Simulation summary

rSCAN run on gallium sesquioxide (Ga2O3), (100) slab, ~12 Å thick, outermost Ga replaced by In finished: calculated lowest direct band-gap energy E_dir = 2.704 eV
GGA-PBEsol run on Li2TiO3 (C2/c), (010) surface, 8.6 Å film finished: calculated lowest direct band-gap energy E_dir = 2.162 eV